compound; space group; system; method; energy separation between the dopant's acceptor level and the closer band edge [eV]
MgLa2O2Se2; #115; point defect Ca_La; derived from HSE06, and from the study of a defect (r2SCAN, against HSE06's band edges, with one trapped carrier's self-interaction removed); 0.55
WSr3O6; #9; point defect Na_Sr; derived from HSE06, and from the study of a defect (r2SCAN, against HSE06's band edges); 1.47
Ag2Ga2SeS3; C2; Zn on Ga's site; derived from HSE06, and from the study of a defect (r2SCAN, against HSE06's band edges); 0.11
Be2MgS3; #9; point defect Li_Be; derived from HSE06, and from the study of a defect (r2SCAN, against HSE06's band edges, with one trapped carrier's self-interaction removed); 0.84
ZnCdS2; #115; point defect Li_Zn; derived from HSE06, and from the study of a defect (r2SCAN, against HSE06's band edges); 0.26